{"compound": "4H-SiC", "system": "lanthanum incorporated on the carbon sublattice (LaC), Wyckoff 2b site, 4-fold coordinated by Si, mean neighbour distance 1.88 Å", "method": "G0W0@r2SCAN + r2SCAN relaxation energies", "remark": "less sure for a partly filled d or f shell; the host's gap may be too narrow; not converged with the cell's size; not checked against measurements", "(0/-) CTL above the VBM [eV]": 2.44}